Simulation summary

According to vdW-DF-cx, an isolated sheet of orthorhombic CoSBr (Pmmn) (2 ML) has a work function of 5.5 eV.
At the r²SCAN level, tetragonal BiFeO₂S (P4mm) shows a calculated largest energy gap near the Fermi level of 1.602 eV and a calculated gap between the highest occupied and lowest unoccupied levels of 1.602 eV.